Cs₄Au₇Sn₂ (R3̄m) (r2SCAN structure) was studied in r2SCAN+SOC, where its ρλ along the a axis at constant λ equals 70.0 ×10⁻¹⁶ Ω m², its ρ₀λ product along c (constant mean free path approximation) equals 36.0 ×10⁻¹⁶ Ω m² and its resistivity-mean free path product ρλ in the constant-λ approximation (from the orientationally averaged conductivity) equals 53.2 ×10⁻¹⁶ Ω m².

Within DFT-PBEsol, ScNi₂Si₂ (I4/mmm) (r2SCAN structure) is found to have a ρλ along the a axis at constant λ of 11.2 ×10⁻¹⁶ Ω m², a ρ₀λ product along c (constant mean free path approximation) of 6.57 ×10⁻¹⁶ Ω m² and a resistivity-mean free path product ρλ in the constant-λ approximation (from the orientationally averaged conductivity) of 9.08 ×10⁻¹⁶ Ω m².

pyrite-type CuSe₂ (r2SCAN structure) was studied in r2SCAN+SOC, where its ρ₀λ product (constant mean free path approximation) equals 15.4 ×10⁻¹⁶ Ω m².

Within DFT-PBEsol, Mo₂Ni₆P₃ (Pmmn) (r2SCAN structure, axes a < c < b) is found to have a ρλ along the a axis at constant λ of 16.5 ×10⁻¹⁶ Ω m², a b-axis ρ₀λ figure of merit in the constant-mean-free-path approximation of 28.7 ×10⁻¹⁶ Ω m², a ρ₀λ product along c (constant mean free path approximation) of 23.2 ×10⁻¹⁶ Ω m² and a resistivity-mean free path product ρλ in the constant-λ approximation (from the orientationally averaged conductivity) of 21.6 ×10⁻¹⁶ Ω m².

ZrSb (P2₁3) (r2SCAN structure) was studied in LAK, where its ρ₀λ product (constant mean free path approximation) equals 19.0 ×10⁻¹⁶ Ω m².

SrPtIn₂ (Cmcm) (r2SCAN structure, axes a < c < b) was studied in LAK, where its ρλ along the a axis at constant λ equals 19.0 ×10⁻¹⁶ Ω m², its b-axis ρ₀λ figure of merit in the constant-mean-free-path approximation equals 27.1 ×10⁻¹⁶ Ω m², its ρ₀λ product along c (constant mean free path approximation) equals 14.2 ×10⁻¹⁶ Ω m² and its resistivity-mean free path product ρλ in the constant-λ approximation (from the orientationally averaged conductivity) equals 18.8 ×10⁻¹⁶ Ω m².

Within DFT-HSE06, Sr₁₀Al₄Si₆O (Immm) (r2SCAN structure, axes a < b < c) is found to have a ρλ along the a axis at constant λ of 40.1 ×10⁻¹⁶ Ω m², a b-axis ρ₀λ figure of merit in the constant-mean-free-path approximation of 5820 ×10⁻¹⁶ Ω m², a ρ₀λ product along c (constant mean free path approximation) of 3220 ×10⁻¹⁶ Ω m² and a resistivity-mean free path product ρλ in the constant-λ approximation (from the orientationally averaged conductivity) of 118 ×10⁻¹⁶ Ω m².

kingstonite (Rh3S4) (C2/m) (r2SCAN structure, axes c < a < b) was studied in r2SCAN+SOC, where its resistivity-mean free path product ρλ in the constant-λ approximation (from the orientationally averaged conductivity) equals 65.6 ×10⁻¹⁶ Ω m².

Within DFT-PBEsol, Zr₂TlC MAX phase (r2SCAN structure) is found to have a ρλ along the a axis at constant λ of 16.0 ×10⁻¹⁶ Ω m², a ρ₀λ product along c (constant mean free path approximation) of 73.4 ×10⁻¹⁶ Ω m² and a resistivity-mean free path product ρλ in the constant-λ approximation (from the orientationally averaged conductivity) of 21.7 ×10⁻¹⁶ Ω m².

Within DFT-HSE06, Rh₂Si (Pnma) (r2SCAN structure, axes b < a < c) is found to have a ρλ along the a axis at constant λ of 18.3 ×10⁻¹⁶ Ω m², a b-axis ρ₀λ figure of merit in the constant-mean-free-path approximation of 17.5 ×10⁻¹⁶ Ω m², a ρ₀λ product along c (constant mean free path approximation) of 13.4 ×10⁻¹⁶ Ω m² and a resistivity-mean free path product ρλ in the constant-λ approximation (from the orientationally averaged conductivity) of 16.1 ×10⁻¹⁶ Ω m².

ScPtSi (Pnma) (r2SCAN structure, axes b < a < c) was studied in LAK, where its ρλ along the a axis at constant λ equals 25.7 ×10⁻¹⁶ Ω m², its b-axis ρ₀λ figure of merit in the constant-mean-free-path approximation equals 10.2 ×10⁻¹⁶ Ω m², its ρ₀λ product along c (constant mean free path approximation) equals 33.6 ×10⁻¹⁶ Ω m² and its resistivity-mean free path product ρλ in the constant-λ approximation (from the orientationally averaged conductivity) equals 18.0 ×10⁻¹⁶ Ω m².

Within DFT-HSE06, Ag₃BO₃ (R32) (r2SCAN structure) (remark: its Fermi surface is small, so slight doping could change this greatly; the lattice has imaginary phonons at 295 K in one or more functionals) is found to have a ρλ along the a axis at constant λ of 1110 ×10⁻¹⁶ Ω m², a ρ₀λ product along c (constant mean free path approximation) of 1510 ×10⁻¹⁶ Ω m² and a resistivity-mean free path product ρλ in the constant-λ approximation (from the orientationally averaged conductivity) of 1220 ×10⁻¹⁶ Ω m².

Ba₂Pd₅Ge₄ (Cmce) (r2SCAN structure, axes c < a < b) was studied in DFT-PBEsol, where its ρλ along the a axis at constant λ equals 28.0 ×10⁻¹⁶ Ω m², its b-axis ρ₀λ figure of merit in the constant-mean-free-path approximation equals 48.6 ×10⁻¹⁶ Ω m², its ρ₀λ product along c (constant mean free path approximation) equals 20.5 ×10⁻¹⁶ Ω m² and its resistivity-mean free path product ρλ in the constant-λ approximation (from the orientationally averaged conductivity) equals 28.6 ×10⁻¹⁶ Ω m².

Within r2SCAN+SOC, Zr₂Al₃ (Fdd2) (r2SCAN structure, axes c < a < b) is found to have a ρλ along the a axis at constant λ of 22.2 ×10⁻¹⁶ Ω m², a b-axis ρ₀λ figure of merit in the constant-mean-free-path approximation of 28.5 ×10⁻¹⁶ Ω m², a ρ₀λ product along c (constant mean free path approximation) of 14.0 ×10⁻¹⁶ Ω m² and a resistivity-mean free path product ρλ in the constant-λ approximation (from the orientationally averaged conductivity) of 19.8 ×10⁻¹⁶ Ω m².

Within r2SCAN+SOC, ZrAl3-type Pd3Tl (I4/mmm) (r2SCAN structure) is found to have a ρλ along the a axis at constant λ of 36.4 ×10⁻¹⁶ Ω m², a ρ₀λ product along c (constant mean free path approximation) of 42.2 ×10⁻¹⁶ Ω m² and a resistivity-mean free path product ρλ in the constant-λ approximation (from the orientationally averaged conductivity) of 38.1 ×10⁻¹⁶ Ω m².

Within DFT-HSE06, heazlewoodite (Ni₃S₂) (r2SCAN structure) is found to have a ρλ along the a axis at constant λ of 15.4 ×10⁻¹⁶ Ω m², a ρ₀λ product along c (constant mean free path approximation) of 16.4 ×10⁻¹⁶ Ω m² and a resistivity-mean free path product ρλ in the constant-λ approximation (from the orientationally averaged conductivity) of 15.7 ×10⁻¹⁶ Ω m².

Within DFT-PBEsol, L10 PdZn (P4/mmm) (r2SCAN structure) is found to have a ρλ along the a axis at constant λ of 14.8 ×10⁻¹⁶ Ω m², a ρ₀λ product along c (constant mean free path approximation) of 7.23 ×10⁻¹⁶ Ω m² and a resistivity-mean free path product ρλ in the constant-λ approximation (from the orientationally averaged conductivity) of 11.0 ×10⁻¹⁶ Ω m².

pyrite-type NiAs₂ (Pa3̄) (r2SCAN structure) was studied in DFT-r2SCAN, where its ρ₀λ product (constant mean free path approximation) equals 36.1 ×10⁻¹⁶ Ω m².

hexagonal close-packed Ti was studied in LAK (remark: not checked against measurements; the lattice has imaginary phonons at 295 K in one or more functionals), where its ρλ along the a axis at constant λ equals 13.2 ×10⁻¹⁶ Ω m², its ρ₀λ product along c (constant mean free path approximation) equals 10.8 ×10⁻¹⁶ Ω m² and its orientation-averaged ρ₀λ figure of merit in the constant-mean-free-path approximation equals 12.3 ×10⁻¹⁶ Ω m².

Within r2SCAN+SOC, Mg2Ir5AlB2 (P4/mbm) (r2SCAN structure) is found to have a ρλ along the a axis at constant λ of 30.8 ×10⁻¹⁶ Ω m², a ρ₀λ product along c (constant mean free path approximation) of 9.89 ×10⁻¹⁶ Ω m² and a resistivity-mean free path product ρλ in the constant-λ approximation (from the orientationally averaged conductivity) of 18.1 ×10⁻¹⁶ Ω m².

β-LiPb (Pm-3m) was studied in DFT-PBEsol (remark: not checked against measurements; the phonons aren't converged; the lattice has imaginary phonons at 295 K in one or more functionals), where its ρ₀λ product (constant mean free path approximation) equals 8.31 ×10⁻¹⁶ Ω m².

Within DFT-r2SCAN, K₃Au₅In (Imma) (r2SCAN structure, axes a < c < b) is found to have a ρλ along the a axis at constant λ of 27.5 ×10⁻¹⁶ Ω m², a b-axis ρ₀λ figure of merit in the constant-mean-free-path approximation of 44.6 ×10⁻¹⁶ Ω m², a ρ₀λ product along c (constant mean free path approximation) of 47.7 ×10⁻¹⁶ Ω m² and a resistivity-mean free path product ρλ in the constant-λ approximation (from the orientationally averaged conductivity) of 37.6 ×10⁻¹⁶ Ω m².

Within DFT-PBEsol, L12 ScPd3 (Pm-3m) (remark: not checked against measurements) is found to have a ρ₀λ product (constant mean free path approximation) of 11.2 ×10⁻¹⁶ Ω m².

Within DFT-PBEsol, YAlGe (Cmcm) (r2SCAN structure, axes a < c < b) is found to have a ρλ along the a axis at constant λ of 15.0 ×10⁻¹⁶ Ω m², a b-axis ρ₀λ figure of merit in the constant-mean-free-path approximation of 29.7 ×10⁻¹⁶ Ω m², a ρ₀λ product along c (constant mean free path approximation) of 22.9 ×10⁻¹⁶ Ω m² and a resistivity-mean free path product ρλ in the constant-λ approximation (from the orientationally averaged conductivity) of 20.8 ×10⁻¹⁶ Ω m².

LuPt (Pnma) (r2SCAN structure, axes b < c < a) was studied in DFT-r2SCAN, where its ρλ along the a axis at constant λ equals 14.7 ×10⁻¹⁶ Ω m², its b-axis ρ₀λ figure of merit in the constant-mean-free-path approximation equals 11.9 ×10⁻¹⁶ Ω m², its ρ₀λ product along c (constant mean free path approximation) equals 22.4 ×10⁻¹⁶ Ω m² and its resistivity-mean free path product ρλ in the constant-λ approximation (from the orientationally averaged conductivity) equals 15.2 ×10⁻¹⁶ Ω m².

Within DFT-PBEsol, Laves phase Mg₂Cu₃Si (remark: not checked against measurements) is found to have a ρλ along the a axis at constant λ of 20.3 ×10⁻¹⁶ Ω m², a ρ₀λ product along c (constant mean free path approximation) of 9.19 ×10⁻¹⁶ Ω m² and an orientation-averaged ρ₀λ figure of merit in the constant-mean-free-path approximation of 14.5 ×10⁻¹⁶ Ω m².

Within r2SCAN+SOC, tetra-auricupride (CuAu) (r2SCAN structure) (remark: the lattice has imaginary phonons at 295 K in one or more functionals) is found to have a ρλ along the a axis at constant λ of 7.99 ×10⁻¹⁶ Ω m², a ρ₀λ product along c (constant mean free path approximation) of 8.87 ×10⁻¹⁶ Ω m² and a resistivity-mean free path product ρλ in the constant-λ approximation (from the orientationally averaged conductivity) of 8.26 ×10⁻¹⁶ Ω m².

Hf₂Co (Fd3̄m) (r2SCAN structure) was studied in r2SCAN+SOC, where its ρ₀λ product (constant mean free path approximation) equals 26.3 ×10⁻¹⁶ Ω m².

Within DFT-r2SCAN, NaSn₂As₂ (R3̄m) (r2SCAN structure) (remark: without dispersion, so weakly bound layers or chains may lie too far apart) is found to have a ρλ along the a axis at constant λ of 29.4 ×10⁻¹⁶ Ω m², a ρ₀λ product along c (constant mean free path approximation) of 60.6 ×10⁻¹⁶ Ω m² and a resistivity-mean free path product ρλ in the constant-λ approximation (from the orientationally averaged conductivity) of 35.5 ×10⁻¹⁶ Ω m².

YRh₂Si (P6₃/mmc) (r2SCAN structure) was studied in DFT-PBEsol, where its ρλ along the a axis at constant λ equals 57.2 ×10⁻¹⁶ Ω m², its ρ₀λ product along c (constant mean free path approximation) equals 11.7 ×10⁻¹⁶ Ω m² and its resistivity-mean free path product ρλ in the constant-λ approximation (from the orientationally averaged conductivity) equals 24.8 ×10⁻¹⁶ Ω m².

Within LAK, AuCu3-type YPd₃ (r2SCAN structure) is found to have a ρ₀λ product (constant mean free path approximation) of 16.7 ×10⁻¹⁶ Ω m².

Within r2SCAN+SOC, Rb (Im3̄m) (r2SCAN structure) is found to have a ρ₀λ product (constant mean free path approximation) of 26.4 ×10⁻¹⁶ Ω m².